DFT results

gas-phase reaction Hf(MeCp)2(CH3)2 + Si(OH)(CH3)(OSiH3)2 → Hf(OSi(CH3)(OSiH3)2)(MeCp)(CH3)2 + MeCpH, second reactant: a molecular model of a silanol beside a methyl; surface modeled: a low-k organosilicate; MeCpH: 1-methylcyclopentadiene by ωB97M-V//ωB97X-D3(BJ) (remark: not checked against measurements; part of the path wasn't followed, so the barrier may be higher) → ΔH‡(298 K) relative to separated reactants on the singlet surface 48.9 kJ/mol
strontium-doped Hf₀.₅Zr₀.₅O₂ in the polar Pca2_1 phase, Sr on 3.12% of cation sites with compensating V_O on 1.56% of O sites, (001) film at +1% biaxial strain, one quasi-random Zr16Hf15SrO63 cell, uniform polarization reversal through the tetragonal structure by r2SCAN+rVV10 → average displacement of the anions with respect to the cations 0.511 angstrom, path-averaged dynamical charge of the anion -1.92 e
cluster of 4 Sb atoms on adsorbate-free Si(100) in the p(2×2) buckled-dimer reconstruction, unreacted with the surface by HSE06+D3(BJ)//r2SCAN+rVV10 (remark: the same calculation in r2SCAN+rVV10 missed its lab check) → energy of the heaped or upright form relative to the flat-lying form 0.65 eV
intermediate state in Nb-O bond cleavage by HF(aq) in Nb₂O₅ modeled as the cluster NbO(OH)₂-ONbO(OH)₂, 3 further explicit waters, etchant at 1 mol/L, a path on which the metal first binds the new group; at this point: with the bond whole and a new group other than water on the metal by B3LYP-D4/C-PCM → angle between the newly bound group and the leaving group at the reaction center 98 deg
the reaction IrCp(CO)2* → Ir(cyclo[CCHCHCHCH])(CO)2* + H* on Ir(111) precovered with 5.6 NH per nm², 1.61 nm² cell by r2SCAN+rVV10//rev-vdW-DF2 (remark: the same calculation in rev-vdW-DF2 missed its lab check on clean surfaces' barriers; the layer has a lower arrangement that the search missed; counts from the reactant's rearranged layer; the top may be too high, as its layer is in a higher form than the reactant's; the search may have missed a lower arrangement of the layer) → energy of the activated complex relative to the reactant in the gas phase -1.48 eV
surface step Al(CH₃)₃(ads) → Al(CH₃)₂(ads) + CH₃(ads) on Al/Rh-terminated RhAl(110) with a preadsorbed CH₃ coverage of 7.9 nm⁻², 1.01 nm² cell by RPBE//rev-vdW-DF2 (remark: the barrier may be too high, as the path starts above the reactants' lowest state; it binds differently on the clean surface; the clean surface's value is doubtful) → ETS(covered) − ETS(clean), both relative to the gas phase 3.58 eV
baddeleyite (O₂Zr), O-site F neighboring Zr-site Ca, charge 0, spin 1/2, on the O site with 3 Zr at a mean 2.09 Å, about C1 symmetry, nucleus: Ca with 1 F at 2.23 Å and 6 O at 2.26 to 2.40 Å, part of the defect, 2.36 Å from the atom with the most spin by HSE06 (remark: this charge is never the stable one; the sign means little, as η is near 1) → CQ(⁴³Ca) 3.15 MHz, asymmetry parameter η 0.91
interstitial H in amorphous In-Sn-Zn-O with an In:Sn:Zn atomic ratio of 4:1:1, charge +1, as a hydroxyl whose O is bonded to In at 2.19 Å, In at 2.24 Å, In at 2.26 Å, with the next O 2.02 Å from H by r²SCAN (remark: a learned potential made the glass; this method's wavenumbers just missed their lab check) → harmonic wavenumber of the O–H stretching mode 3442 1/cm, r(O–H) 0.984 angstrom, Bader net charge on hydrogen 0.61 e
amorphous 1:2:1 indium-gallium-zinc oxide, O atom (bonded to 1 In, 2 Ga and 1 Zn; 3.18 Å from the defect) at an O vacancy (charge +2; the missing O was bonded to 1 In and 2 Ga; nearest metals Ga at 2.0 Å, In at 2.4 Å, Ga at 3.0 Å, Ga at 3.1 Å and Ga at 3.2 Å) by LAK on r2SCAN geometries (remark: such values missed their lab check; a learned potential made the glass) → C_Q (e²qQ/h) of ¹⁷O 2.11 MHz
4H-CSi (P6₃mc), C self-interstitial neighboring Si-site Ti, 4H polytype, charge -1, spin 1/2, on the quasi-cubic site of Si, about Cs symmetry, nucleus: Si with 4 C at 1.85 to 1.90 Å, 2.89 Å from the atom with the most spin, mean of 2 alike by PBEsol on HSE06 geometries → N↑ − N↓ in the atom's Voronoi cell 0.005 electrons
α-Al2O3 (R-3c), Hf on Al's site next to N on O's site, charge +1, spin 1/2, about C1 symmetry, nucleus: Al with 5 O at 1.86 to 2.00 Å and 1 N at 1.91 Å, 1.91 Å from the atom with the most spin by HSE06 (remark: the isotropic part lacks core polarization) → isotropic ²⁷Al HFCC -19.6 MHz, ²⁷Al anisotropic hyperfine constant b (A∥ = a + 2b) 1.32 MHz
CoSi (P213), S trapped at a vacancy of Co, S next to 3 Co and 5 Si by RPBE on rescaled r2SCAN geometries (remark: not checked against measurements; the small cell strains the interstitial, raising its energy) → ZPE-uncorrected E_bind(S_i–vacancy) with attraction taken as positive 2.98 eV, Eb(S–vacancy) for interstitial S (positive = bound, incl. r²SCAN ZPE) 3.01 eV